DFT results

hybrid DFT (HSE06) predicts that neutral He in an interstitial position (Heᵢ) in orthorhombic Pt₃Pd₁₃ intermetallic (Amm2) (supercell of 32 atoms, under palladium-rich conditions) (remark: doubtful: it includes the strain energy of another functional's geometry) has a ΔE_f of 3.53 eV. mBEEF predicts that monoclinic indium gallium aluminum antimonide InGa₅AlSb₇ (Cm) has a calculated energy separation between the highest filled and lowest empty states of 0.064 eV. vdW-DF-cx gives a (100) slab of tetragonal IrRhCo₂ intermetallic (I-4m2) (slab thickness = 7.2 Å) (remark: doubtful: it includes the strain energy of another functional's geometry) an E_surf of 3.34 J/m2. DFT (r2SCAN) predicts that a (001) slab of orthorhombic Ti₂NbIn intermetallic (Cmcm) (slab thickness = 9.4 Å) has an average nearest-neighbor distance ⟨d_NN⟩ of 2.749 Å, an extent of the slab's atomic coordinates along the surface normal of 7.468 Å and a shortest nearest-neighbor distance of 2.687 Å. DFT (r2SCAN) gives NpIrSn (P-62m) a density of states within about 0.2 eV of the Fermi energy of 0.778 states/eV per atom, a spin polarization near the Fermi level of 57.86 % and a maximum atom-resolved spin moment of 3.574 μ_B. DFT-PBEsol gives a (010) film of Sr2CuGe2 (about 9 Å thick (on the ordered crystal's own axes)) a density of states within about 0.2 eV of the Fermi energy of 0.593 states/eV per atom. HSE03 predicts that a (110) slab of tetragonal VPd₂Zn intermetallic (P4/mmm) (slab thickness = 3.9 Å) (remark: doubtful: it includes the strain energy of another functional's geometry) has an E_surf of 1.75 J/m2. DFT (r2SCAN) gives a neutral Ge-on-Si antisite (Ge_Si) in rhombohedral SnGe₂Si₃N₈ (R3m) (28-atom supercell) an avg. 1NN radial relaxation around the defect (+ outward, − inward) of 0.061 Å and a maximum host-atom displacement Δr_max of 0.071 Å. DFT-PBEsol predicts that a (010) slab of orthorhombic manganese chromium tungsten oxide MnCr₂WO₈ (Cmmm) (slab thickness = 9.6 Å) (remark: not the ground state) has a density of states within about 0.2 eV of the Fermi energy of 0.301 states/eV per atom, a spin polarization near the Fermi level of 72.64 % and a maximum atom-resolved spin moment of 2.843 μ_B. Measurements on undoped AgInS2 (tetragonal chalcopyrite, I-42d) find a band gap of 1.87 eV. DFT (r2SCAN) gives W substituting for In (W_In) in tetragonal AgInS₂ (1 of 8 replaced) a calculated widest band gap in the vicinity of the Fermi level of 0.792 eV and a calculated energy separation between the highest filled and lowest empty states of 0.000 eV. PBEsol+D3 predicts that a (010) slab of beta-NaGaO₂ (slab thickness = 7.2 Å) has a conduction band minimum below the vacuum level of 3.16 eV. HISS predicts that a (100) slab of tetragonal Al₃AsSb₂ (I-4m2) (slab thickness = 4.3 Å) has a calculated smallest direct gap of 2.311 eV. DFT (r2SCAN) gives the (110) surface of CoNiCuAl (F-43m) (7.9 Å film) a density of states within about 0.2 eV of the Fermi energy of 0.516 states/eV per atom, a spin polarization near the Fermi level of -20.59 % and a maximum atom-resolved spin moment of 1.576 μ_B. MVS gives Ta substituting for Co in Heusler TiCo2Al (Fm-3m) (12.5% Ta) (remark: doubtful) a total spin moment per cell of 5.992 μ_B. OFR2 predicts that a (110) slab of monoclinic Pd₂NiAu₃Sn₆ intermetallic (C2/m) (slab thickness = 8.1 Å) (remark: doubtful: it includes the strain energy of another functional's geometry) has an E_surf of 0.98 J/m2. DFT-PBEsol predicts that a (101) film of TaRu3Ge2 (about 11 Å thick (on the ordered crystal's own axes)) has a lattice parameter along the a axis of 2.994 Å, a b of 9.906 Å, an average nearest-neighbor distance ⟨d_NN⟩ of 2.533 Å and a thickness between the outermost atoms of 10.63 Å.